HSE06 run on Sc6GaN7 (#139), on the lattice of Sc6InN7 finished: mean NN distance = 2.216 Å, ⟨d⟩ from the Ga site to its 6 NNs = 2.226 Å
r²SCAN run on ScMg2 (Cmcm) (remark: without LO-TO splitting) finished: top zone-centre optical mode = 265 cm^-1